DFT results

Compound, Symmetry, Method, Remark, Formation energy from the elements [eV/atom]
FeIr4, "R-3m, rhombohedral", HSE, -, -0.1
Ga3AlAs2N2, "P3m1, trigonal", r²SCAN, -, -0.2
RbInGeBr6, "P312, trigonal", MS0, -, -1.1
W5NbAl2, "P-4m2, tetragonal", PET-OMAD-S (machine-learned potential), -, -0.1
Ta8Al2SiGe, "P422, tetragonal", r²SCAN, -, -0.4
La3Y3Zn3AlGa2, "Imm2, orthorhombic", MACE-MPA-0 (machine-learned potential), -, -0.4
VGeAs, I4mm, HSE, -, -0.2
ordered CdS0.2Se0.8, "I4/mmm, tetragonal", MACE-MPA-0 (machine-learned potential), -, -0.5
HfTi2MoN4, "P3m1, trigonal", GGA-PBEsol, -, -1.4
PtNiAgAl3, "P4mm, tetragonal", AM05, -, -0.5
CaSrAgGa, "F-43m, cubic", r²SCAN, -, -0.3
Ru7Pd, "Im-3m, cubic", PET-OMat-S (machine-learned potential), -, 0.6
Si2C3, "I-4m2, tetragonal", MACE-MPA-0 (machine-learned potential), -, 0.1
ordered InAs0.4Sb0.6, "R3m, rhombohedral", r2SCAN+D3(BJ)+SOC, doubtful: it includes the strain energy of another functional's geometry, -0.2
InGa4PSb4, "R3m, rhombohedral", optPBE-vdW, -, -0.1
BaSr3Cl4Br4, "I4mm, tetragonal", HSE, -, -2.5